Calculations on the reaction O2* → 2 O* on Ru(0001) precovered with 11.8 O per nm² (1.02 nm² cell) with harmonic transition-state theory on optB88-vdW//rev-vdW-DF2 (remark: the same calculation in rev-vdW-DF2 missed its lab check on clean surfaces' barriers; any barrier to entering the layer is left out) yield a log10 γ (reaction probability per gas-phase collision with the surface, no blocking by the layer, 300 °C) of 0.0.

Calculations on SiH4(ads) → SiH3(ads) + H(ads) on Mo(110) at a (CH3)3CN precoverage of 1.7 nm⁻² (1.75 nm² cell) with harmonic transition-state theory on r2SCAN+rVV10//rev-vdW-DF2 (remark: the same calculation in rev-vdW-DF2 missed its lab check on clean surfaces' barriers; no saddle was found on the path) yield a log10 γ (reaction probability per gas-phase collision with the surface, no blocking by the layer, 300 °C) of 0.0.